Simulation summary

tetragonal YPd7Si2(100) surface (I4/mmm, tetragonal), 6.0-Å-thick slab by HSE06 (remark: doubtful: it includes the strain energy of another functional's geometry) -> surface energy 1.46 J/m2
YHSe2, two-dimensional (2D) nanosheet by r²SCAN -> electron affinity χ 4.06 eV
cubic BaIrGe (P213, cubic) by r2SCAN+D3(BJ)-ATM -> volume per atom 25.4 Å^3/atom
Ag2SiS3 (Cmc21), (100) surface, 17.1 Å film by HSE06 -> surface energy 0.11 J/m2
YSc2Cu (Cmcm), neutral Sc-on-Y antisite, 32-atom cell by r2SCAN+SOC -> density of states N(E) averaged over approximately EF ± 0.4 eV 0.998 states/eV per atom
TiAl3-type VPt3, point defect Sc_Pt (site 2 of 2), on 1 of 27 sublattice sites by PBEsol+DMFT -> largest long-lived d-shell local moment in the paramagnetic state 0.868 Bohr magnetons, largest unscreened (instantaneous) d-shell local moment 2.049 Bohr magnetons
monoclinic LaAg4Zn8 (C2/m, monoclinic), point defect V_Zn[0] (site 4 of 4), 26-atom simulation cell, with respect to the elemental phases by BEEF-vdW (remark: doubtful: it includes the strain energy of another functional's geometry) -> defect formation energy 0.07 eV
tetragonal V5Cr4Ni(110) surface (P4/mmm, tetragonal), 4.1-Å-thick slab by r²SCAN -> surface energy 2.99 J/m2
tetragonal CoNi2 (I41/amd, tetragonal) by r²SCAN -> density of states N(E) averaged over approximately EF ± 0.4 eV 0.960 states/eV per atom, spin polarisation near the Fermi level -73.47 %, largest single-site spin moment (m_max) 2.017 Bohr magnetons
monoclinic VSn3S3Se5 (Pm, monoclinic), two-dimensional (2D) nanosheet, 2 monolayers by HSE06+D3(BJ) (remark: doubtful: the cells may be in different spin or electronic states, so their differences needn't come from the stated change) -> calculated VBM–CBM gap 0.42 eV
ScNiAl2, (001) film, about 13 Å thick, with Zn for the outermost Al by HISS (remark: doubtful: the average over energy may be far from the value at the Fermi level itself, and can even change the other way) -> density of states N(E) averaged over approximately EF ± 0.2 eV 0.426 states/eV per atom
Pt4S3Se5, two-dimensional (2D) nanosheet by r²SCAN (remark: doubtful) -> electron affinity χ 4.40 eV